DFT results

r²SCAN predicts that a neutral Au vacancy in Ba4Rh2AuZn [P-6m2] (32-atom cell) has an electronic density of states near the Fermi level (within about 0.4 eV) of 0.705 states/eV per atom. HSE03 predicts that a germanium substitutional on phosphorus (GeP) in CsGaP [Immm] (on 1 of 10 sublattice sites) has an electronic density of states near the Fermi level (within about 0.4 eV) of 0.194 states/eV per atom. GGA-PBEsol predicts that W substituting for V in alpha-Cu3V2O8 [P-1] (1 in 4) (remark: doubtful: the moment doesn't fit the electron count, so bands are partly filled on this k-mesh) has an electronic density of states near the Fermi level (within about 0.4 eV) of 0.338 states/eV per atom, a spin polarisation in the vicinity of the Fermi level of -36.77 %, a net μ_spin per cell of 4.333 μ_B and a largest single-site spin moment (m_max) of 0.515 μ_B. WC gives AgCu4Sn [F-43m] an electronic density of states near the Fermi level (within about 0.4 eV) of 0.367 states/eV per atom. PBEsol+SOC gives C15 TaCo2 an electronic density of states near the Fermi level (within about 0.4 eV) of 1.490 states/eV per atom, a largest single-site spin moment (m_max) of 0.366 μ_B and a maximum absolute local orbital moment of 0.042 μ_B. r²SCAN gives YAg6Al4 [P-6m2] an electronic density of states near the Fermi level (within about 0.4 eV) of 0.323 states/eV per atom. TPSS gives Sr2CaAl7 [P-4m2] an electronic density of states near the Fermi level (within about 0.4 eV) of 0.428 states/eV per atom. MS1 gives Sc2TeSe [R-3m] an electronic density of states near the Fermi level (within about 0.4 eV) of 0.541 states/eV per atom. r²SCAN+SOC predicts that the neutral phosphorus self-interstitial (P_i) in Sr2NiCuP2 [P-6m2] (24-site supercell) has an electronic density of states near the Fermi level (within about 0.4 eV) of 0.281 states/eV per atom. HSE06 predicts that a zinc substitutional on platinum (ZnPt) in Ru3PtPd2Si3 [Pm] (on 1 of 4 sublattice sites) has an electronic density of states near the Fermi level (within about 0.4 eV) of 0.454 states/eV per atom. mBEEF gives an antimony substitutional on copper (SbCu) in tetragonal SrCuO2 (25% Sb doping) (remark: doubtful: the average over energy may be far from the value at the Fermi level itself, and can even change the other way) an electronic density of states near the Fermi level (within about 0.4 eV) of 0.166 states/eV per atom. GGA-PBEsol predicts that a strontium substitutional on barium (SrBa) in BaRhIrSn2 [I-4m2] (on 1 of 5 sublattice sites) has an electronic density of states near the Fermi level (within about 0.4 eV) of 0.451 states/eV per atom. GGA-PBEsol gives a copper substitutional on palladium (CuPd) in HfZr2Pd [P4/mmm] (on 1 of 8 sublattice sites) an electronic density of states near the Fermi level (within about 0.4 eV) of 0.877 states/eV per atom. GGA-PBEsol gives Ta7Si [I4/mmm] an electronic density of states near the Fermi level (within about 0.4 eV) of 0.949 states/eV per atom. r²SCAN-L predicts that a sulfur substitutional on oxygen (SO) in rutile-type tungsten dioxide (12.5% S doping) (remark: doubtful: the cells may differ in a second way, such as a distortion that only some of them made, so their differences needn't come from the stated change) has an electronic density of states near the Fermi level (within about 0.4 eV) of 0.316 states/eV per atom. GGA-PBEsol predicts that Fe substituting for Al in Ti2AlC MAX phase [P63/mmc] (1 in 8) has an electronic density of states near the Fermi level (within about 0.4 eV) of 0.551 states/eV per atom, a spin polarisation in the vicinity of the Fermi level of -8.59 %, a net μ_spin per cell of 2.81 μ_B and a largest single-site spin moment (m_max) of 2.702 μ_B. r²SCAN predicts that SrAsF [Cmcm] has an electronic density of states near the Fermi level (within about 0.4 eV) of 0.157 states/eV per atom. LDA gives Fe6Al2B [P-62m] an electronic density of states near the Fermi level (within about 0.4 eV) of 0.758 states/eV per atom, a spin polarisation in the vicinity of the Fermi level of -28.76 % and a largest single-site spin moment (m_max) of 2.147 μ_B. rMS-RPBEl gives Ta4C2SbAs [P-6m2] an electronic density of states near the Fermi level (within about 0.4 eV) of 0.365 states/eV per atom. r²SCAN+rVV10 predicts that Co substituting for Fe in FeNi6Ge [P4/mmm] (1 in 4) has an electronic density of states near the Fermi level (within about 0.4 eV) of 0.666 states/eV per atom, a spin polarisation in the vicinity of the Fermi level of -53.98 %, a net μ_spin per cell of 24.32 μ_B and a largest single-site spin moment (m_max) of 3.267 μ_B. r²SCAN gives a neutral phosphorus vacancy defect (VP) (site 3 of 4) in Au4AlP10 [R3m] (30-site supercell) an electronic density of states near the Fermi level (within about 0.4 eV) of 0.191 states/eV per atom. GGA-PBEsol gives Co3NiCu2 [Pm] an electronic density of states near the Fermi level (within about 0.4 eV) of 1.131 states/eV per atom, a spin polarisation in the vicinity of the Fermi level of -69.53 %, a Voigt–Reuss–Hill shear modulus of 87.87 GPa, an E_Hill of 231.1 GPa, a largest single-site spin moment (m_max) of 1.707 μ_B and a Poisson's ratio νH in the Hill approximation of 0.315. GGA-PBEsol gives MgCuSTe [Cc] an electronic density of states near the Fermi level (within about 0.4 eV) of 0.293 states/eV per atom. r²SCAN predicts that a neutral vanadium-on-iron antisite in VFePt2 [P4/mmm] (32-site supercell) (remark: doubtful) has an electronic density of states near the Fermi level (within about 0.4 eV) of 0.593 states/eV per atom, a spin polarisation in the vicinity of the Fermi level of -42.69 %, a net μ_spin per cell of 8.661 μ_B and a largest single-site spin moment (m_max) of 3.250 μ_B.